First-principles data

## CH2CHNCH2 on Si-terminated NiSi2(111)
r²SCAN+rVV10//rev-vdW-DF2 results
remark: the same calculation in rev-vdW-DF2 missed its lab check on binding energies
harmonic Gibbs free energy of adsorption at 10 Pa and 200 °C: -0.83 eV
harmonic Gibbs free energy of adsorption at 10 Pa and 300 °C: -0.54 eV
harmonic Gibbs free energy of adsorption at 10 Pa and 400 °C: -0.25 eV

## gaseous MnF3, name: manganese trifluoride
ωB97M-V//ωB97X-D3(BJ) results
F 2p contribution to the orbital from which the electron is removed in vertical ionisation: 50 %
Mn 3d contribution to the orbital from which the electron is removed in vertical ionisation: 47 %
hole-orbital RMS radius (vertical ionisation): 1.4 Å

## SiBr4 adsorbed on a free monolayer of MoS2, coverage 0.72 per nm², intact
r²SCAN+rVV10 results
deformation energy of the surface: 0.00 eV
deformation energy of the adsorbate: 0.00 eV
interaction energy (E_int) of the distorted fragments, adsorbate and surface: -0.45 eV
ΔE_c,nl on adsorption (nonlocal dispersion term): -0.35 eV
ΔZPE_ads: 0.01 eV
top harmonic vibrational wavenumber of the adsorbate: 490 cm⁻¹

## gas-phase reaction GaI2 → GaI + I
PBE0-D3(BJ) results
remark: not checked against measurements
enthalpy of bond dissociation at 298 K: 112.2 kJ mol⁻¹
reaction entropy ΔS_r (298 K, 1 bar): 102 J/(mol K)

## amorphous InGaZnO_x (In/Ga/Zn molar ratio 4/1/1), Ga atom (bonded to 4 O; to 5 O without the defect; 2.18 Å from the defect) at an O vacancy holding one H (charge +1; as H on metal; the missing O was bonded to 3 In and 1 Ga; nearest metals In at 2.1 Å, Ga at 2.2 Å, In at 2.3 Å, In at 2.7 Å and Zn at 3.0 Å)
r²SCAN results
remark: such values missed their lab check; a learned potential made the glass
⁷¹Ga C_Q: 33.4 MHz
η (EFG): 0.06

## the gas-phase ion-pair formation e⁻ + ZrO(OH)2 → ZrO(OH)⁺ + OH⁻ + e⁻
ωB97M-V//ωB97X-D3(BJ) results
remark: not checked against measurements
minimum energy thermochemically required for the reaction at 0 K: 10.22 eV

## Zr (space group #194), 1/3[-12-10](10-10) slip, 2% biaxial tensile strain in the plane
LDA on r²SCAN geometries results
remark: not checked against measurements
γ_us (normal relaxation only): 267 mJ/m²

## non-crystalline SiO2 with 4.1 surface OH groups per square nanometer, reaction O-[C5H13O2Si]* + MoF6 → O-MoF5* + [C5H13O2Si]F at a full inhibitor layer of trimethoxy(propyl)silane (bound by Si(nPr)(OMe)3 + H* → SiC5H13O2* + CH4O; 2.8 per nm²), lateral cell area: 1.45 nm²
r²SCAN+rVV10 results
remark: not checked against measurements; one patch of a glass that a learned potential made; the slab has a lower form
reaction energy with the products still adsorbed, referenced to the separated reactants: -0.10 eV
reaction energy including product desorption, relative to the separated reactants: 0.22 eV

## aqueous conversion of [SnF(OH)(H2O)2] (seesaw, singlet) to [SnF(OH)] (bent, singlet), water in the balanced reaction taken as liquid
r²SCAN-D4/SMD//B3LYP-D4 with no outer waters results
remark: not checked against measurements
standard Gibbs energy difference (products − reactants) at 25 °C: 17.1 kJ mol⁻¹

## OH⁻-mediated Si–N bond scission in the SiCN model cluster Si(CH2SiH3)(OH)2-NHSiH3 in water, 3 additional explicit water molecules, 1 M etchant, associative mechanism
r²SCAN-D4/SMD//B3LYP-D4 results
remark: this method missed its lab check; the change with temperature is unreliable; ωB97M-V's Si-N barriers are far below those from measured etch rates
log10 k (Eyring, per bond, k in s⁻¹, 80 °C, 1 M etchant): 2.6

## gas-phase reaction SbH2(SMe) → SbH + MeSH
ωB97M(2)//PBE0-D3(BJ) results
remark: not checked against measurements; the products need a change of spin
enthalpy of activation at 298 K (one step): 157.4 kJ mol⁻¹

## (2×1) Si(100) with F on every dimer atom, one each, etch step (*Si)2(*SiF)GeF + HF(g) → (*Si)2GeF2 + *SiHF (HF breaking the Ge-Si dimer bond; Ge in place of the reacting Si atom), lateral cell area of 1.18 nm²
ωB97M-V//r²SCAN+rVV10 results
remark: r2SCAN+rVV10 missed its lab check on barriers
energy barrier from the adsorbed state: 1.79 eV
energy of the TS referenced to the separated reactants: 1.34 eV
reverse barrier: 2.16 eV

## Al3Ti (space group #139), interstitial H diffusion, along [001], the slowest diffusion direction, tunneling neglected
r²SCAN+rVV10 + harmonic transition-state theory on rescaled r²SCAN geometries and vibrations results
remark: not checked against measurements
log₁₀[D(100 °C)/(m² s⁻¹)]: -18.5
log₁₀[D(400 °C)/(m² s⁻¹)]: -12.5
log₁₀[D(800 °C)/(m² s⁻¹)]: -9.8
Arrhenius activation energy E_a of diffusion at 400 °C: 0.98 eV
log10 of the diffusion pre-exponential factor D_0 (m²/s) at 400 °C: -5.2

## MeNH2 adsorbed on TiN(111), with a full layer of NH in the places of the next N, coverage 1.08 per nm², intact
r²SCAN+rVV10 results
remark: not checked against measurements; an idealized termination
adsorption energy (negative if bound): -0.33 eV

## gas-phase reaction MoCl4(OiPr) → MoCl4 + OiPr
CCSD(T)//PBE0-D3(BJ) results
remark: not checked against measurements
enthalpy of bond dissociation at 298 K: 251.0 kJ mol⁻¹

## amorphous silicon oxycarbide with 9% C and no H (modelled as Si42C10O64), one Ne atom, at one cell's bottleneck, in a ring of 7 Si and 7 O atoms, centred 2.28 Å from the nearest atom of the undisturbed glass, closest contact Ne to O 2.43 Å, at the transition state
r²SCAN+rVV10 results
remark: the glass is a bond-switching model
maximum guest harmonic frequency in the frozen-host approximation: 240 cm⁻¹
2nd highest harmonic eigenfrequency of the guest with the glass immobilised: 150 cm⁻¹

## non-polar orthorhombic (Pbcn) HfO2 with Y on 6.25% of the cation sites, compensating vacancies on 1.56% of the O sites and uncompensated vacancies on 1.56% of the O sites, relaxed lattice parameters and positions (zero stress), one Hf30Y2O62 SQS, no configurational averaging
r²SCAN results
remark: not checked against measurements; an electronic state is unsure
pseudocubic lattice parameter, shortest axis: 4.935 Å
middle pseudocubic lattice parameter: 5.229 Å
longest edge of the pseudocubic cell: 5.729 Å

## CsCl-type RuAl(110) carrying a lone Si adsorbate in every surface cell, 101 Å² surface supercell
PBEsol + Boltzmann transport results
remark: the same calculation in r2SCAN missed its lab check on pure metals
diffuse scattering fraction 1 - p (0 for specular scattering): 0.561
resistivity size-effect coefficient per surface, Δρ × t, thick-film limit, average over current directions: 6.10 μΩ cm nm
thickness-normalised excess resistivity Δρ·d for one surface of a thick film, current in the [001] direction: 2.18 μΩ cm nm
thickness-normalised excess resistivity Δρ·d for one surface of a thick film, current in the [1-10] direction: 10.03 μΩ cm nm
cross section for diffuse scattering per defect: 14.3 Å²
increase in ρt over the clean surface, normalized to 1 defect per nm²: 1.55 μΩ cm nm

## CH3C adsorbed on Cu(111)
RPBE//rev-vdW-DF2 results
remark: the same calculation in rev-vdW-DF2 missed its lab check
formation energy relative to CH4(g) and H2(g): 3.45 eV

## one Zr atom adsorbed on free-standing monolayer graphene with a pentagon-heptagon grain boundary of tilt angle 21.8°, adatom binding site, substrate supercell of 96 atoms
r²SCAN+rVV10 results
work function of the face carrying the atom: 3.80 eV

## an N dangling bond (backed by two Si) near the interface of Si3N4 on the polar faces of GaN, 1.8 Å into the amorphous Si3N4 from interface 2, the N face, (000-1), of GaN against Si3N4, total charge 0, reaction: among the atoms of N• + H2, a step that breaks N-H and N-H and forms N-H
HISS results
remark: one path at one site in one model; an end point may not be fully relaxed; the products have a lower arrangement; not checked against measurements
ΔE_FS vs. DB⁰ + H2(g): 0.02 eV

## gaseous Sn(hmds)2, name: bis(bis(trimethylsilyl)amido)tin
ωB97M-V//ωB97X-D3(BJ) results
N 2p contribution to the orbital from which the electron is removed in vertical ionisation: 46 %
Sn 5s contribution to the orbital from which the electron is removed in vertical ionisation: 18 %
Sn 5p contribution to the orbital from which the electron is removed in vertical ionisation: 17 %
C 2p contribution to the orbital from which the electron is removed in vertical ionisation: 10 %
hole-orbital RMS radius (vertical ionisation): 2.5 Å

## an O vacancy with added S near the interface of amorphous HfO2 on amorphous In2O3, 1.0 Å into the amorphous HfO2 from interface 1
HISS results
remark: one site in one model; a metastable level in HSE06; the same calculation in HSE06 missed its lab check
E_t − E_v (+4/+3), a-In2O3: 2.10 eV
E_t − E_v (+3/+2), a-In2O3: 0.85 eV
E_t − E_v (+1/0), a-In2O3: 1.04 eV

## I⁺ fragment ion production via e⁻ + TiI4 → TiI3 + I⁺ + 2e⁻ in the gas phase
ωB97M-V//ωB97X-D3(BJ) results
remark: not checked against measurements; unsure, as CCSD(T) disagrees; includes a large, rough spin-orbit shift
minimum energy thermochemically required for the reaction at 0 K: 12.36 eV